According to DFT (r2SCAN), a C atom occupying a N lattice site (next to 1 Al and 3 Ga) in InGa₃Al₂N₆ in P31m, no. 157 (sublattice concentration 1/18) has a net magnetic moment of the simulation cell (spin only) of 0.981 μ_B and a max. atomic spin moment ms of 0.311 μ_B.

According to r2SCAN+rVV10, a Bi atom occupying a Ti lattice site in ilmenite NiTiO₃ (sublattice concentration 1/8) (remark: not the ground state) has a net magnetic moment of the simulation cell (spin only) of 17 μ_B and a max. atomic spin moment ms of 1.671 μ_B.

At the DFT (r2SCAN) level, a neutral vacant F site in CsFeGaF₆ in P312, no. 149 (calculated in a cell of 27 atoms) shows a net magnetic moment of the simulation cell (spin only) of 13 μ_B and a max. atomic spin moment ms of 3.761 μ_B.

At the revTPSS level, a Pb atom occupying a Bi lattice site in rhombohedral double perovskite Ba₂BiTaO₆ (sublattice concentration 1/4) (remark: doubtful) shows a net magnetic moment of the simulation cell (spin only) of 0.407 μ_B and a max. atomic spin moment ms of 0.097 μ_B.

At the DFT (r2SCAN) level, an I atom occupying a S lattice site (site 1 of 3) in wurtz-stannite Cu₂ZnSiS₄ (12.5% I-doped) shows a net magnetic moment of the simulation cell (spin only) of 1 μ_B and a max. atomic spin moment ms of 0.265 μ_B.

At the BLYP level, Ni substituting for Ga in wurtzite GaP in P63mc (1 in 18) (remark: doubtful) shows a net magnetic moment of the simulation cell (spin only) of 1.016 μ_B and a max. atomic spin moment ms of 0.502 μ_B.

According to DFT-PBEsol, a neutral C interstitial defect in CrPt₆In in P4/mmm, no. 123 (calculated in a cell of 32 atoms) (remark: doubtful) has a net magnetic moment of the simulation cell (spin only) of 9.882 μ_B.

At the DFT (r2SCAN) level, a Pb atom occupying an As lattice site in CdAs₂ in I4₁22, no. 98 (sublattice concentration 1/16) shows a net magnetic moment of the simulation cell (spin only) of 0.926 μ_B and a max. atomic spin moment ms of 0.154 μ_B.

At the DFT (r2SCAN) level, Ti substituting for Ca in cubic antiperovskite Ca3GeO in Pm-3m (1 in 24) shows a net magnetic moment of the simulation cell (spin only) of 2 μ_B and a max. atomic spin moment ms of 1.400 μ_B.

According to vdW-DF-cx+U+SOC, a Pd atom occupying a Cu lattice site in 2H-CuAlO₂ (sublattice concentration 1/8) has a net magnetic moment of the simulation cell (spin only) of 0.989 μ_B, a max. atomic spin moment ms of 0.385 μ_B and a maximum on-site orbital magnetic moment (absolute value) of 0.029 μ_B.

At the DFT-PBEsol level, Er substituting for Ti in Ba2TiO4 in P21/c (1 in 4) shows a net magnetic moment of the simulation cell (spin only) of 4 μ_B and a max. atomic spin moment ms of 3.049 μ_B.

At the r2SCAN+rVV10 level, a neutral vacant O site (4-fold site) in MgCoCuO₄ in Imma, no. 74 (calculated in a cell of 28 atoms) shows a net magnetic moment of the simulation cell (spin only) of 8 μ_B and a max. atomic spin moment ms of 1.511 μ_B.